DFT results

Crystal, Space group, System, Theory, Remark, Substitution energy E_sub [eV]
half-Heusler LiPZn, -, "Pb substitutional on Li (Pb_Li), 1-in-16 replacement", LDA, doubtful: it includes the strain energy of another functional's geometry, 5.01
SiGe, P63mc, "Sb substituting for Ge (site 1 of 2), 1 in 16", LDA, doubtful: it includes the strain energy of another functional's geometry, 0.92
ordered MoS1.5Se0.5, No. 156, "As substitutional on S (As_S) (site 1 of 3), 1-in-12 replacement", r²SCAN, doubtful: it includes the strain energy of another functional's geometry, 1.90
YNbSe4, P2/m, "Mo substituting for Nb, 1 in 4", optB88-vdW, doubtful: it includes the strain energy of another functional's geometry, 1.75